Calculations on wurtzite magnesium selenide (No. 186) (temperature: 300, mass of: Se, mass: 127.6) with Boltzmann equation in r²SCAN+rVV10, with Se's mass set to 127.6 yield a mean lattice thermal conductivity at 300 K by the Boltzmann equation in r2SCAN, with one element's mass changed of 20.75 W/(m K), a lattice thermal conductivity in its best direction at 300 K by the Boltzmann equation in r2SCAN, with one element's mass changed of 24.21 W/(m K), a lattice thermal conductivity in its worst direction at 300 K by the Boltzmann equation in r2SCAN, with one element's mass changed of 19.02 W/(m K), a ratio of the best direction's lattice thermal conductivity to the worst's at 300 K by the Boltzmann equation in r2SCAN, with one element's mass changed of 1.27, a mean lattice thermal conductivity with one isotope of each element at 300 K by the Boltzmann equation in r2SCAN, with one element's mass changed of 22.93 W/(m K) and a mean width of the phonons, as a share of their frequency, at 300 K by the Boltzmann equation in r2SCAN, with one element's mass changed of 0.80 %.
With Boltzmann equation in r²SCAN, with Se's mass set to 32, we obtain for Sc2GeSe (No. 141) (temperature: 300, mass of: Se, mass: 32.0) (remark: without scattering by electrons; metallic, and in good metals electrons carry most of the heat; the lattice part leaves out scattering by electrons, so may be too high) a mean lattice thermal conductivity at 300 K by the Boltzmann equation in r2SCAN, with one element's mass changed of 21.89 W/(m K), a lattice thermal conductivity in its best direction at 300 K by the Boltzmann equation in r2SCAN, with one element's mass changed of 24.99 W/(m K), a lattice thermal conductivity in its worst direction at 300 K by the Boltzmann equation in r2SCAN, with one element's mass changed of 15.69 W/(m K), a ratio of the best direction's lattice thermal conductivity to the worst's at 300 K by the Boltzmann equation in r2SCAN, with one element's mass changed of 1.59, a mean lattice thermal conductivity with one isotope of each element at 300 K by the Boltzmann equation in r2SCAN, with one element's mass changed of 23.28 W/(m K) and a lattice thermal conductivity along a at 300 K by the Boltzmann equation in r2SCAN, with one element's mass changed of 24.99 W/(m K).
Calculations on BaCaMgP2 (Cmc21) (temperature: 300, mass of: Ba, mass: 40.1) with Boltzmann equation in r²SCAN, with Ba's mass set to 40.1 yield a mean lattice thermal conductivity at 300 K by the Boltzmann equation in r2SCAN, with one element's mass changed of 3.46 W/(m K), a lattice thermal conductivity in its best direction at 300 K by the Boltzmann equation in r2SCAN, with one element's mass changed of 4.60 W/(m K), a lattice thermal conductivity in its worst direction at 300 K by the Boltzmann equation in r2SCAN, with one element's mass changed of 2.65 W/(m K), a ratio of the best direction's lattice thermal conductivity to the worst's at 300 K by the Boltzmann equation in r2SCAN, with one element's mass changed of 1.74, a mean lattice thermal conductivity with one isotope of each element at 300 K by the Boltzmann equation in r2SCAN, with one element's mass changed of 3.50 W/(m K) and a mean width of the phonons, as a share of their frequency, at 300 K by the Boltzmann equation in r2SCAN, with one element's mass changed of 1.38 %.
With Boltzmann equation in r²SCAN, with Mg's mass set to 40.1, we obtain for HfMgN2 (No. 141) (temperature: 300, mass of: Mg, mass: 40.1) a mean lattice thermal conductivity at 300 K by the Boltzmann equation in r2SCAN, with one element's mass changed of 12.82 W/(m K), a lattice thermal conductivity in its best direction at 300 K by the Boltzmann equation in r2SCAN, with one element's mass changed of 13.27 W/(m K), a lattice thermal conductivity in its worst direction at 300 K by the Boltzmann equation in r2SCAN, with one element's mass changed of 11.91 W/(m K), a ratio of the best direction's lattice thermal conductivity to the worst's at 300 K by the Boltzmann equation in r2SCAN, with one element's mass changed of 1.11, a mean lattice thermal conductivity with one isotope of each element at 300 K by the Boltzmann equation in r2SCAN, with one element's mass changed of 13.11 W/(m K) and a mean width of the phonons, as a share of their frequency, at 300 K by the Boltzmann equation in r2SCAN, with one element's mass changed of 1.56 %.
Calculations on Ba4OF6 (No. 137) (temperature: 300, mass of: Ba, mass: 300.0) with Boltzmann equation in r²SCAN, with Ba's mass set to 300 yield a mean lattice thermal conductivity at 300 K by the Boltzmann equation in r2SCAN, with one element's mass changed of 3.89 W/(m K), a lattice thermal conductivity in its best direction at 300 K by the Boltzmann equation in r2SCAN, with one element's mass changed of 4.02 W/(m K), a lattice thermal conductivity in its worst direction at 300 K by the Boltzmann equation in r2SCAN, with one element's mass changed of 3.61 W/(m K), a ratio of the best direction's lattice thermal conductivity to the worst's at 300 K by the Boltzmann equation in r2SCAN, with one element's mass changed of 1.11, a mean lattice thermal conductivity with one isotope of each element at 300 K by the Boltzmann equation in r2SCAN, with one element's mass changed of 3.92 W/(m K) and a mean width of the phonons, as a share of their frequency, at 300 K by the Boltzmann equation in r2SCAN, with one element's mass changed of 3.08 %.
Calculations on CdHgMg2S4 (No. 121) (temperature: 300, mass of: S, mass: 79.0) with Boltzmann equation in r²SCAN+rVV10, with S's mass set to 79 yield a mean lattice thermal conductivity at 300 K by the Boltzmann equation in r2SCAN, with one element's mass changed of 2.46 W/(m K), a lattice thermal conductivity in its best direction at 300 K by the Boltzmann equation in r2SCAN, with one element's mass changed of 2.89 W/(m K), a lattice thermal conductivity in its worst direction at 300 K by the Boltzmann equation in r2SCAN, with one element's mass changed of 1.60 W/(m K), a ratio of the best direction's lattice thermal conductivity to the worst's at 300 K by the Boltzmann equation in r2SCAN, with one element's mass changed of 1.81, a mean lattice thermal conductivity with one isotope of each element at 300 K by the Boltzmann equation in r2SCAN, with one element's mass changed of 2.49 W/(m K) and a mean width of the phonons, as a share of their frequency, at 300 K by the Boltzmann equation in r2SCAN, with one element's mass changed of 2.10 %.
With Boltzmann equation in r²SCAN, with B's mass set to 190, we obtain for Os4CeB4 (No. 86) (temperature: 300, mass of: B, mass: 190.0) (remark: without scattering by electrons or spins) a mean lattice thermal conductivity at 300 K by the Boltzmann equation in r2SCAN, with one element's mass changed of 5.64 W/(m K), a lattice thermal conductivity in its best direction at 300 K by the Boltzmann equation in r2SCAN, with one element's mass changed of 7.19 W/(m K), a lattice thermal conductivity in its worst direction at 300 K by the Boltzmann equation in r2SCAN, with one element's mass changed of 4.87 W/(m K), a ratio of the best direction's lattice thermal conductivity to the worst's at 300 K by the Boltzmann equation in r2SCAN, with one element's mass changed of 1.48, a mean lattice thermal conductivity with one isotope of each element at 300 K by the Boltzmann equation in r2SCAN, with one element's mass changed of 5.88 W/(m K) and a lattice thermal conductivity along a at 300 K by the Boltzmann equation in r2SCAN, with one element's mass changed of 4.87 W/(m K).
With Boltzmann equation in r²SCAN, with Ag's mass set to 63.5, we obtain for kesterite Ag2ZnGeS4 (I-4) (temperature: 300, mass of: Ag, mass: 63.5) a mean lattice thermal conductivity at 300 K by the Boltzmann equation in r2SCAN, with one element's mass changed of 0.98 W/(m K), a lattice thermal conductivity in its best direction at 300 K by the Boltzmann equation in r2SCAN, with one element's mass changed of 1.02 W/(m K), a lattice thermal conductivity in its worst direction at 300 K by the Boltzmann equation in r2SCAN, with one element's mass changed of 0.90 W/(m K), a ratio of the best direction's lattice thermal conductivity to the worst's at 300 K by the Boltzmann equation in r2SCAN, with one element's mass changed of 1.14, a mean lattice thermal conductivity with one isotope of each element at 300 K by the Boltzmann equation in r2SCAN, with one element's mass changed of 0.99 W/(m K) and a mean width of the phonons, as a share of their frequency, at 300 K by the Boltzmann equation in r2SCAN, with one element's mass changed of 5.11 %.